DFT results

crystal  case  functional  remark  lg(k_fwd/s⁻¹) at 200 °C  lg(k_fwd/s⁻¹) at 300 °C  lg(k_fwd/s⁻¹) at 400 °C
(CH3)3CNH2* dissociation to CH3C(CH2)(CH3)NH2* + H* on CH2CHCH2/Rh(111) with 3.0 CH2CHCH2 species/nm²  periodic surface cell of 1.01 square nanometres  harmonic transition-state theory on r2SCAN+rVV10//rev-vdW-DF2  the same calculation in rev-vdW-DF2 missed its lab check on clean surfaces' barriers; the layer rearranges into a higher form than its reference, and a lower one may exist; the slab's lower magnetic state isn't used; may be too fast, as any rise to the separated fragments isn't counted  4.6  6.0  6.9